Simulation summary

compound & case & theory & remark & vertical level above valence band of amorphous Si3N4 (charge 0 to -1) [eV] & relaxation energy after the vertical transition (charge 0 to -1) [eV] & vertical level above valence band of amorphous Si3N4 (charge -1 to 0) [eV] & relaxation energy after the vertical transition (charge -1 to 0) [eV] & mass-weighted displacement ΔQ between the charge states (0/-1) [amu^½ Å] \\
\hline
N vacancy near the SiO$_{2}$/Si$_{3}$N$_{4}$ interface & 3.1 Å from interface 1 in a-Si$_{3}$N$_{4}$, coordinated by 3 Si & HSE06 & one site in one model; this method missed its lab check & 3.78 & 1.15 & 1.48 & 1.15 & 3.7 \\